Simulation summary

Mo5Ge3C [P63/mcm, hexagonal], r2SCAN structure by DFT (PBEsol) -> mean Fermi velocity 2.90 ×10⁵ m/s
epsilon-tantalum(III) nitride [P-62m, hexagonal], r2SCAN structure by LAK -> mean Fermi velocity 7.96 ×10⁵ m/s
ZnPdY [P-62m, hexagonal], r2SCAN structure by LAK -> mean Fermi velocity 4.34 ×10⁵ m/s
PtLaGe [I41md, tetragonal], r2SCAN structure by r2SCAN with spin–orbit coupling -> mean Fermi velocity 4.05 ×10⁵ m/s
palladium triphosphide (PdP3) [Im-3, cubic], r2SCAN structure by r2SCAN meta-GGA -> mean Fermi velocity 3.14 ×10⁵ m/s
PbCa [P4/mmm, tetragonal], r2SCAN structure by r2SCAN meta-GGA (remark: the lattice has imaginary phonons at 295 K in one or more functionals) -> mean Fermi velocity 12.3 ×10⁵ m/s
Al2Zn2La [I4/mmm, tetragonal], r2SCAN structure by r2SCAN with spin–orbit coupling -> mean Fermi velocity 8.13 ×10⁵ m/s
V3PN [Cmcm, orthorhombic], r2SCAN structure, axes a < c < b by DFT (PBEsol) -> mean Fermi velocity 2.88 ×10⁵ m/s
Ta2AlC MAX phase [P63/mmc], r2SCAN structure by r2SCAN with spin–orbit coupling -> mean Fermi velocity 6.79 ×10⁵ m/s
Cu4Pd [P42/m, tetragonal], r2SCAN structure by HSE06 hybrid DFT -> mean Fermi velocity 10.5 ×10⁵ m/s
φ-AgIn2 [I4/mcm], r2SCAN structure by r2SCAN with spin–orbit coupling -> mean Fermi velocity 12.9 ×10⁵ m/s
calcium digermanide (CaGe2) [P63mc, hexagonal], r2SCAN structure by r2SCAN meta-GGA -> mean Fermi velocity 5.12 ×10⁵ m/s